## copper (Fm-3m, no. 225), interstitial B paired with Ni substituting for Cu, 1.84 Å pair in a 108-site cell, 4 host atoms common to both first shells, B–Cu coordination number 5
DFT (r2SCAN) results
nearest B–Cu separation: 1.95 angstrom